compound	symmetry	system	method	remark	result
HCl-dosed β-Si3N4(10-10) with 4.5 nm⁻² NH2 and 4.5 nm⁻² NH, at HCl coverage 0.8 nm⁻²	-	surface area of 1.32 nm² per cell	r²SCAN+rVV10	-	total number of ruptured back bonds in the cell 0
gas-phase ion-pair formation e⁻ + MgCp(SiMe3) → Mg(SiMe3)⁺ + Cp⁻ + e⁻	-	-	ωB97M-V//ωB97X-D3(BJ)	not checked against measurements	E_th (thermochemical, 0 K) 7.52 eV
elementary step CF3C(O)O* + * → CF3CO* + O* on Ir(100)	-	-	optB88-vdW//rev-vdW-DF2	not checked against measurements	reaction energy with each species adsorbed separately -0.13 eV
NH2/H-terminated AlN(10-10) (one NH2 on each top-layer Al, one H on each top-layer N)	-	surface N atom (bonded to 3 H and Al; donating an H bond to Br, donating an H bond to N; 0.1 Å above the adsorbate-free surface's top heavy atom) beside reacted HBr (split into Br (with no bond to the surface) and H (on N)), 1.08 nm⁻² coverage	r²SCAN on r²SCAN+rVV10 geometries	other products may be lower	net Bader charge of the nitrogen atom in the ground state -1.51 e; net Bader charge of the core-ionized nitrogen atom, core-hole charge included -1.42 e
fourth transition state in the aqueous cleavage of the Si-Si bond of SiF3-SiH(SiH3)2 (a cluster model of silicon) by F⁻	-	3 further explicit waters, etchant at 1 mol/L, associative path; at this point: 2 H transfers	B3LYP-D4/C-PCM	-	Si–Si distance to the leaving group 5.245 angstrom; magnitude of the unstable-mode frequency 461 1/cm
zircon (ZrSiO4)	-	N_O–P_Si, lowest formation energy configuration for each q	HSE06	not checked against measurements	ΔE_f (q = -2, E_F = E_VBM) at a hydrostatic volume change ΔV/V_0 = -1.5% 175 meV; ΔE_f (q = -2, E_F = E_VBM) at a hydrostatic volume change ΔV/V_0 = +1.5% -187 meV; change in defect formation energy at -2% biaxial strain in the (001) plane for charge state -2, with the Fermi level at the VBM 81 meV; change in defect formation energy at +2% biaxial strain in the (001) plane for charge state -2, with the Fermi level at the VBM -134 meV; strain-induced shift in formation energy for the lowest-energy defect orientation, uniaxial stress along [100], -1% strain, q = -2, E_F = E_VBM 12 meV; strain-induced shift in formation energy for the lowest-energy defect orientation, uniaxial stress along [100], +1% strain, q = -2, E_F = E_VBM -30 meV
substitutional C at the O site with added H near the interface between amorphous Al2O3 and bixbyite In2O3(001)	-	0.4 angstroms inside the Al2O3 (amorphous) from interface 1	TASK	one site in one model; one charge is only metastable; the passivant doesn't stay bonded at the defect; the defect moves or rebonds away from this site; includes a wider rearrangement of the stack; an unsure charge correction; the same calculation in HSE06 missed its lab check	thermodynamic charge transition level ε(+5/+4) above the valence-band maximum of bixbyite In2O3 2.93 eV
rock salt AlN with B on 16.7% of the cation sites and Lu on 16.7% of the cation sites	-	stress-free, one quasi-random Al32B8Lu8N48 cell	r²SCAN+rVV10	-	volume per cation site 18.91 Å^3
zirconium trialuminide	I4/mmm	H_i–V_Zr, D0_23 structure	RPBE	not checked against measurements	defect formation energy relative to the lowest-energy H site at the Al-rich limit where a native defect becomes spontaneous 0.00 eV; defect formation energy relative to the lowest-energy H site at the Zr-rich limit where a native defect becomes spontaneous 2.37 eV; formation energy above that of the most favorable H site, for chemical potentials at the middle of their allowed range 1.14 eV
interstitial H near the interface of amorphous SiO2 on β-Ga2O3(-201)	-	0.1 Å into the β-Ga2O3 from interface 2, bonded to 1 O at charge +1, bonded to 1 Ga at charge -1	r2SCAN	one site in one model; a metastable level in HSE06; the H stays a proton, with its electrons on the stack's own atoms; its depth differs with its charge; the same calculation in HSE06 missed its lab check	(0/-1) charge transition level above the VBM of β-Ga2O3 1.88 eV
clean anatase TiO2(101)	-	C atom (bonded to H, 2 C and Co; one of 5 alike) of intact adsorbed CoCp(CO)2, 0.86 nm⁻² coverage	r²SCAN ΔSCF on r²SCAN+rVV10 geometries	its lab check passed, but had no case like this	C 1s BE (vs. E_vac of the adsorbate-free surface, one-point calibration to experiment) 290.49 eV
rhombohedral lanthanum aluminate	-	Sc_Al center, lowest formation energy configuration for each q	HSEsol	rough, as the host's stress is far from linear; not checked against measurements	lowest eigenvalue of the elastic dipole tensor in charge state 0 (positive for lattice expansion) 14.5 eV; median of the three elastic dipole tensor eigenvalues for the defect with charge 0 (positive when the crystal tends to expand) 16.8 eV; highest principal component of the elastic dipole tensor, P_max (charge state 0, positive for expansion of the host) 16.8 eV
Si(100)-(2×1) passivated with one Cl per dimer atom (two per dimer)	-	etch step (*Si)2(*SiCl)SiCl + Cl(g) → (*Si)(*SiCl)SiCl2 + *Si• (Cl• breaking the Si-Si back bond; biaxially strained by -2%), surface area of 1.14 nm² per cell	r²SCAN+rVV10	its electronic state is in doubt; without the halogen atom's spin-orbit coupling	change in zero-point energy from the separated reactants to the product 0.02 eV
4H-SiC	P63mc	Cl on C's site next to P on Si's site, 4H polytype, charge -1, spin 1/2, on the hexagonal site of C and the quasi-cubic site of Si, about C1 symmetry, nucleus: C with 4 Si at 1.84 to 1.89 Å, 1.84 Å from the atom with the most spin	r²SCAN on HSE06 geometries	rough, as it's sensitive to the k-mesh; in a test radical the isotropic part was over 25% off the all-electron value	A_iso(¹³C) 26.2 MHz; dipolar part of the ¹³C hyperfine interaction, (A∥ − A_iso)/2 2.94 MHz
divanadium nitride	P-31m	Os diffusion by exchange with a vacancy, substitutional on the V site, paired with a V vacancy, chemical potentials limited by the elemental phases or spontaneous vacancy formation, competing compounds neglected	RPBE on r²SCAN geometries	the same calculation in r2SCAN missed its lab check; diffusion in real samples may be far faster	activation energy of diffusion with equilibrium vacancies, V-rich 4.81 eV; activation energy of diffusion with equilibrium vacancies, N-rich 3.53 eV
diamond (carbon)	-	Be_C–O_C, charge -2, atom: O with 2 C at 1.43 Å and 1 Be at 1.59 Å, part of the defect	HSE06 ΔSCF on r²SCAN geometries	such values missed their lab check; one k-point can split like atoms by about 0.3 eV	O 1s core-level shift with respect to the oxygen interstitial in the 0 charge state -0.71 eV